Calculated properties

We ran optB88-vdW on Al substituting for In in rock-salt InP (space group Fm-3m) (1 in 16) and found that its density of states within about 0.4 eV of the Fermi energy is 0.515 states/eV per atom.
We ran r2SCAN meta-GGA on a neutral Si vacancy (9-fold site) in BaPd6Si4 (space group P-6m2) (33-atom cell) and found that its average outward relaxation of the first-neighbor shell around the defect is 0.022 Å and its largest host-atom relaxation distance is 0.041 Å.
We ran HSEsol on HoNi2Ge2 (space group I4/mmm) (remark: not the ground state) and found that its density of states within about 0.2 eV of the Fermi energy is 0.966 states/eV per atom, its spin polarisation near the Fermi level is -74.30 % and its maximum local spin moment is 3.578 μB.
When LaRhSb2 (space group P4/nmm) is calculated with GGA-PBEsol (remark: without LO-TO splitting), the ω_max(Γ) is 190 cm-1.
When Ag(Ti) (site 2 of 3) in Ti3WAl2C2 (space group P3m1) (sublattice concentration 1/12) is calculated with r2SCAN meta-GGA, the density of states within about 0.4 eV of the Fermi energy is 0.433 states/eV per atom.
When Br2ICl (space group C2/m) is calculated with PBEsol+D3(BJ) (remark: doubtful: it includes the strain energy of another functional's geometry), the mixing energy relative to BrCl and BrI in the Cmcm structure is -11.69 meV/atom.
We ran GGA-PBEsol on a neutral O interstitial in Y3Ir2Ga9 (space group C2/m) (28-atom cell, from the pure elements) and found that its E_f is -2.22 eV.
When the (010) face of Mg2CdSe3 (space group Cc) (19.0-Å-thick slab) is calculated with r2SCAN meta-GGA, the ionization energy is 6.43 eV.
When Zn(Al) in Al6Ge5 (space group R-3c) (sublattice concentration 1/24) is calculated with PET-MAD-S 1.6 (machine-learned potential), the substitution energy E_sub is 0.16 eV.
When the (10-10) face of Hf2Ni4ZnAl (space group P-3m1) (10.5-Å-thick slab) is calculated with r2SCAN+rVV10, the work function Φ is 3.91 eV.
We ran PET-OMAD-S (machine-learned potential) on La6AuAg2 (space group P-3m1) and found that its wavenumber of the lowest-lying optical phonon at the Brillouin zone centre (negative if imaginary) is 22.61 cm-1.
When a (100)-oriented film of HgZnSe2 (~11 Å thick ({10-10} of the parent hexagonal lattice)) is calculated with HSEsol, the ionization energy is 6.07 eV.
When a sheet of Hf3Zr2S4Se6 (space group Cm) (1 layer) is calculated with DFT-LDA, the calculated lowest direct band-gap energy E_dir is 0.512 eV.
When ScTiO (space group P4/nmm) is calculated with r2SCAN meta-GGA, the a-axis length is 3.158 Å and the c is 7.973 Å.
We ran r2SCAN+D3(BJ)-ATM on the (100) face of Zr6PtPd (space group I4/mmm) (7.0-Å-thick slab) and found that its density of states within about 0.2 eV of the Fermi energy is 1.338 states/eV per atom.
When the (100) face of CsKPdH4 (space group I-4m2) (9.1-Å-thick slab) is calculated with r2SCAN+D3(BJ)-ATM (remark: doubtful: it includes the strain energy of another functional's geometry), the surface energy γ is 0.21 J/m2.
We ran PBEsol+D3(BJ) on the (311) face of Ag (12.2-Å-thick slab) (remark: doubtful: it includes the strain energy of another functional's geometry) and found that its surface energy γ is 1.80 J/m2. Experiment gives Ag (Fm-3m) a mean surface energy of 1.14 J/m².
When neutral V(S) (next to 1 Ag and 3 Ni) in Ni6AgS8 (space group R-3) (supercell size: 30 atoms) is calculated with r2SCAN+rVV10, the density of states within about 0.4 eV of the Fermi energy is 0.539 states/eV per atom.
We ran GGA-PBEsol on MgZnPb6S8 (space group P-1) (remark: doubtful: the cell and its end members may not have kept one structure) and found that its mixing energy relative to MgPb3S4 and ZnPb3S4 in the C2/m structure is 1.175 meV/atom.
When the (010) surface of MgMnBi2S4Cl2 (space group C2/m) (7.7 Å film) is calculated with HSE06 hybrid DFT (remark: not the ground state), the ⟨dNN⟩ is 2.470 Å, the height difference between the highest and lowest nuclei in the film is 6.323 Å and the minimum interatomic distance is 2.336 Å.
We ran r2SCAN+rVV10 on Y2RhCoC (space group P4/mmm) and found that its density of states within about 0.4 eV of the Fermi energy is 0.597 states/eV per atom.
We ran GGA-PBEsol on the (010) surface of Mg4La2IrRh (space group Amm2) (6.2 Å film) and found that its surface energy γ is 1.04 J/m2.
We ran DFT-LDA on the (11-20) surface of LaNiCuGa (space group R3m) (10.5 Å film) and found that its density of states within about 0.2 eV of the Fermi energy is 0.838 states/eV per atom.
We ran r2SCAN+D3(BJ) on a two-dimensional structure of 4H-AgI (space group P6_3mc) (N = 2 layers) and found that its calculated lowest direct band-gap energy E_dir is 2.220 eV. Experimentally, bulk AgI (wurtzite, P63mc) has a band gap of 2.8 eV (300 K).